First-principles data

crystal & space group & functional & minimum Ir–Sb interatomic distance [Å] & minimum U–Ir interatomic distance [Å] \\
\hline
cubic Ir$_3$U$_3$Sb$_4$ & I$\bar{4}$3d, No. 220 & r²SCAN & 2.71 & 2.96 \\